At the HSE06 level, C4H14Br4N2Pb(001) [#2] (a half-occupied layer of Pb termination above 2 Br, 2 H, 2 H and 2 N, from the bulk band edges) shows an ionization energy of 5.43 eV.
At the r2SCAN level, MnIn2Zr2S6(10-1) [#12] (3 S termination above MnIn2Zr2, from the bulk band edges) shows an ionization energy of 4.53 eV.
At the r²SCAN+rVV10 level, TlErS2(10-14) [#166] (S termination above TlEr, from the bulk band edges) (remark: 4f levels left out) shows an ionization energy of 4.37 eV.
According to HSE06, Cs3Zr7BCl20(10-11) [#167] (Cl termination above 2 Cl (out of ZrCl3), ZrCl2 (out of ZrCl4), ZrCl2 (out of ZrCl3) and Cl, from the bulk band edges) has an ionization energy of 5.53 eV.